Al2InGaTe2Se2 in Pm
functional: r2SCAN+D3(BJ)
mean electron effective mass: 0.17 electron masses

RbKH₂I₄ in I422
functional: r²SCAN
mean electron effective mass: 0.75 electron masses

double perovskite La₂ZnPtO₆
functional: PBEsol
remark: doubtful
mean electron effective mass: 1.32 electron masses

Hf₂Ni₂GaBi in I4̄2d
functional: r²SCAN
mean electron effective mass: 0.56 electron masses

Rb₂Ga₂Se₃S in P1
functional: HSE06
mean electron effective mass: 0.28 electron masses

Ni2V2O7 in C2/c
functional: HSEsol
remark: not the ground state
mean electron effective mass: 1.81 electron masses

Ca₄AlGa₃O₁₀ in C2
functional: r²SCAN
mean electron effective mass: 0.39 electron masses

Sb₂O₃ in P2₁/c
functional: r²SCAN
mean electron effective mass: 0.87 electron masses

K₂SBr₃Cl₃ in Fmm2
functional: HSE06
mean electron effective mass: 0.46 electron masses

HfSn₂S₃Se₃ in R3
functional: optPBE-vdW
mean electron effective mass: 0.49 electron masses

Sc₂TiO₅ in Cmcm
functional: r²SCAN
mean electron effective mass: 3.32 electron masses

ZrS₂ in R3̄m, atomically thin sheet, 2 monolayers
functional: rVV10
mean electron effective mass: 0.50 electron masses

GaAl3As2Sb2 in Cm
functional: TM
remark: doubtful
mean electron effective mass: 0.27 electron masses

CuSiAsS in R3m
functional: LDA
remark: doubtful: the gap is so narrow that the bands may be inverted
mean electron effective mass: 0.23 electron masses

LiS in Fmmm
functional: optB88-vdW
mean electron effective mass: 0.56 electron masses

In₂PbF₄ in I4/mmm
functional: rVV10
mean electron effective mass: 0.33 electron masses